Calculated properties

We ran LAK on r2SCAN geometries on an O atom (bonded to 3 In and 1 Ga at 1.89 to 2.44 Å) in amorphous InGaZnO_x (In/Ga/Zn molar ratio 3/1/1) (non-defective cell, melt-quench realization 1) (remark: such values missed their lab check; a learned potential made the glass) and found that its NQCC C_Q for ¹⁷O is 1.98 MHz.

When one Ag atom on free-standing monolayer GaS with one S vacancy in the upper face is calculated with RPBE on r2SCAN+rVV10 geometries (remark: the same calculation in r2SCAN+rVV10 missed its lab check), the binding energy at the global-minimum site with respect to the free atom, positive if bound is 0.84 eV, the energy at the penetration transition state, referenced to the free atom is 1.28 eV, the most favorable site energy, adatom on the perfect sheet as reference is -0.91 eV and the ETS for penetration vs. adatom on the pristine sheet is 1.21 eV.

We ran ωB97X-D3(BJ) on gaseous GeH(NMe2)2 (name: bis(dimethylamido)hydridogermanium) and found that its zero point energy (ZPE) is 4.686 eV.

We ran r2SCAN + harmonic transition-state theory on N migration by the interstitial mechanism in TiSi (Pnma) (in the fastest direction, along [010], under 1 bar of N2, as if the solution stayed dilute and no compound formed) (remark: not checked against measurements) and found that its log₁₀ of the permeability Φ (atoms m⁻¹ s⁻¹) at 100 °C is -2.5, its log₁₀ of the permeability Φ (atoms m⁻¹ s⁻¹) at 400 °C is 6.6 and its log₁₀ of the permeability Φ (atoms m⁻¹ s⁻¹) at 800 °C is 10.9.

We ran r2SCAN-D4//ωB97X-D3(BJ) on the gas-phase dissociative ionization e⁻ + C2F5CN → CF3CFCN + F⁺ + 2 e⁻ (parent molecule: pentafluoropropionitrile) and found that its 0 K thermochemical limit for the reaction is 21.82 eV.

When an ordered monolayer of the carboxylic acid C12H24O2 (R-COOH → RCOO* + H*, R = undecyl, H* on a surface anion) on clean (-111) surface of monoclinic HfO2 (coverage 4.58 molecules nm⁻², 2 per surface cell) is calculated with rev-vdW-DF2 (remark: not checked against measurements), the monolayer formation energy per molecule from the uncoated substrate and the vapor (negative values favorable) is -2.86 eV and the ΔE_rxn per unit area (vs uncoated surface + gas, negative if exothermic) is -13.1 eV/nm².

When the gas-phase reaction NbO(OtBu)3 → NbO(OH)(OtBu)2 + Me2C=CH2 is calculated with ωB97M-V//PBE0-D3(BJ) (remark: not checked against measurements), the ΔH‡_298K for a single step is 218.8 kJ/mol, the one-step Gibbs energy of the transition state relative to the reactants at 298 K and 1 bar is 211 kJ/mol, the one-step Gibbs energy of the transition state relative to the reactants at 500 K and 1 bar is 205 kJ/mol and the one-step Gibbs energy of the transition state relative to the reactants at 700 K and 1 bar is 200 kJ/mol.

We ran optB88-vdW//rev-vdW-DF2 on Ru2P (Pnma) (remark: not checked against measurements; has imaginary modes) and found that its E_f (from solid Ru and black phosphorus) is -0.33 eV atom⁻¹.

We ran r2SCAN+rVV10 on ruthenocene on clean Ni(111) (non-dissociative adsorption, θ = 1.20 nm⁻²) (remark: at best metastable, as a reacted form is lower in r2SCAN+rVV10) and found that its shortest bond length between an C atom of the adsorbate and an Ni atom of the surface is 2.61 Å and its maximum adsorption-induced C–C bond length change is 0.010 Å.

When an H interstitial near where pseudomorphic Al0.25Ga0.75N meets the (0001) face of GaN (5.0 Å into the Al0.25Ga0.75N from interface 1, the Ga face, (0001), of GaN against Al0.25Ga0.75N, bonded to 1 N at charge +1, bonded to 1 Al + 2 Ga at charge -1) is calculated with HISS (remark: one site in one model; the same calculation in HSE06 missed its lab check), the disproportionation energy U_eff for 2 D^q → D^(q+1) + D^(q−1), q = 0 is -1.81 eV.

We ran PBE0-D3(BJ)/SMD//B3LYP-D4 on the aqueous oxidation of the Si-Si bond of Si(OH)3-SiH3 (a cluster model of silicon) by HO2⁻ (3 further explicit waters, etchant at 1 mol/L, multistep oxidation) (remark: this method missed its lab check) and found that its free energy of the pre-reaction complex with respect to the isolated reactants at 25 °C is -15.0 kJ/mol, its Gibbs energy of activation Δ‡G for TS1 measured from the isolated reactants (formation of the Si-O bond, 25 °C) is 19.3 kJ/mol, its Gibbs free energy change for forming the intermediate adduct from the separated reactants at 25 °C is 6.9 kJ/mol, its G_rel of TS2 (Si–O formation + Si–Si scission + O–O scission + H transfer, 25 °C, zero at isolated reactants) is 14.0 kJ/mol and its ΔG(separated reactants → product complex) at 25 °C is -540.5 kJ/mol.

When acetylacetonate transfer from adsorbed Zn(acac) to the Cu(111) surface to leave a bare Zn adatom (acac: acetylacetonate) is calculated with harmonic transition-state theory on optB88-vdW//rev-vdW-DF2 (remark: the same calculation in rev-vdW-DF2 missed its lab check on barriers), the log10 of the rate constant of the forward reaction in s⁻¹ at 200 °C is 4.7, the log10 of the rate constant of the forward reaction in s⁻¹ at 300 °C is 6.2, the log10 of the rate constant of the forward reaction in s⁻¹ at 400 °C is 7.2 and the log10 of the reverse rate constant in s⁻¹ at 300 °C, per site at unit coverages is 12.4.